Simulation summary

At the r2SCAN+rVV10 level, the band of the Al-O stretch of O bonded to two Al and Hf (mixed with the Al-O stretch of O bonded to three Al and Hf; one mode per cell) at the reacting site before the step HfCl3* → HfCl2* + Cl* (earlier: HfCl4 dissociates at its bond to Cl) on bare (0001) surface of α-Al2O3 (1.4 nm² cell) (remark: other bonds also changed, which the equation doesn't show; less sure, as it couples to atoms that were held) shows a share of the named motion in the band of 64 %.